Formula & Case & Theory & Remark & Result \\
\hline
aqueous-phase complex formation equilibrium [Ga(H2O)6]³⁺ + CH2N5⁻ ⇄ [Ga(CH3N5)(OH)(H2O)4]²⁺ + H2O & ligand, in any protonation state: 5-aminotetrazolate & r2SCAN-D4/SMD//B3LYP-D4 with no outer waters & the same calculation in ωB97M-V/SMD missed its lab check; the method's mean absolute error on like measurements is 8.8 log units & log10 of the binding constant at 25 °C 16.1 \\
amorphous Si2N2O with 1.7 NH2, 3.4 OH and 3.4 NH per nm² & reaction NH2* + BuSH → SBu* + NH3 (BuSH = butanethiol), 1.18 nm² cell, gas at 10 Pa & transition-state theory on ωB97M-V//r2SCAN+rVV10 & r2SCAN+rVV10 missed its lab check on sticking probabilities; its edge-sharing tetrahedra may be unusually reactive; one patch of a glass that a learned potential made; the slab has a lower form & log10 of the net rate per site in s⁻¹, ignoring competing reactions (150 °C) -8.2; log10 of the net rate per site in s⁻¹, ignoring competing reactions (250 °C) -6.9; log10 of the net rate per site in s⁻¹, ignoring competing reactions (350 °C) -6.0; log10 of the net rate per site in s⁻¹, ignoring competing reactions (450 °C) -5.3 \\
InGaZnO4 (amorphous, quench rate = 270 K/ps) & Ga atom (bonded to 5 O at 1.89 to 1.99 Å), defect-free, quenched sample 6 & r2SCAN with semicore states & such values missed their lab check; a learned potential made the glass; the sign means little, as η is near 1 & quadrupole coupling C_Q of ⁷¹Ga 12.6 MHz \\
an isolated pair of neutral Be and Bi atoms & lowest electronic state found & scalar-relativistic r2SCAN & - & highest occupied orbital energy (1.6 Å apart) -5.42 eV; highest occupied orbital energy (1.8 Å apart) -5.02 eV; highest occupied orbital energy (2 Å apart) -4.72 eV; highest occupied orbital energy (2.2 Å apart) -4.38 eV \\
dissociative electron attachment to gas-phase GaCl2Br yielding GaClBr⁻ + Cl & - & B2GP-PLYP-D3(BJ)//ωB97X-D3(BJ) & not checked against measurements & thermochemical threshold energy at 0 K 1.00 eV \\
V_O near the a-Al2O3/a-SiO2 interface & 3.7 Å into the amorphous Al2O3 from interface 1, at a site bonded to 3 Al, Fermi level at the VBM of amorphous Al2O3, against O2 molecules & HSE & one site in one model; not checked against measurements & formation energy (charge +1) 3.62 eV; formation energy (charge 0) 6.19 eV \\
the sixth transition state in the aqueous cleavage of the Si-O bond of SiF3-OSiH3 (a cluster model of SiO2) by water (helped by F⁻) & 3 further explicit waters, etchant at 1 mol/L, associative path; at this point: Si-O breaks & B3LYP-D4/C-PCM & - & Si-O distance (bond to the leaving group) 2.559 Å; magnitude of the imaginary frequency 32 cm-1 \\
low quartz (SiO2) & oxygen vacancy complexed with a boron-on-silicon substitution, charge 0, spin 1/2, about C1 symmetry, nucleus: O with 1 B at 1.36 Å and 1 Si at 1.61 Å, 3.95 Å from the atom with the most spin & HSE & - & isotropic ¹⁷O hyperfine coupling a -3.63 MHz; axial ¹⁷O hyperfine coupling b (A∥ = a + 2b) -1.06 MHz; quadrupole coupling eQVzz/h of ¹⁷O -6.37 MHz; field-gradient asymmetry η 0.53; net spin on the atom (in its Voronoi cell) 0.013 electrons; net p spin on the atom (in its PAW sphere) 0.004 electrons \\